First-principles data

Q: What does a mean-field microkinetic model on optB88-vdW//rev-vdW-DF2 (worse than guessing on published processes) give for thermal Ru ALD on Ru(0001) using a Ru(EtCp)2/O₃/H₂ pulse sequence (doses: 10 Pa for 2 s then 100 Pa for 10 s then 100 Pa for 10 s, with 5 s purges) (remark: this model missed its lab check; the model has no sink for the precursor's carbon, so any that stays limits growth)?
A: The minimum temperature of the ALD window, scanned from 50 to 400 °C is 175 °C.

Task: estimate the a mean-field microkinetic model on rev-vdW-DF2 (worse than guessing on published processes) result for thermal ALD of Rh on Rh(211) from RhCp(CO)2, then H2O (doses: 10 Pa for 2 s then 100 Pa for 10 s, with 5 s purges) (remark: this model missed its lab check; every site acts as a step edge in the model; the precursor already loosens a ligand as it lands; the model has no sink for the precursor's carbon, so any that stays limits growth; rests on which adsorbates are assumed to crowd each other; the precursor may go on decomposing, so the real window may end far lower; the film may be impure).
Answer: minimum temperature of the ALD window, scanned from 50 to 400 °C 225 °C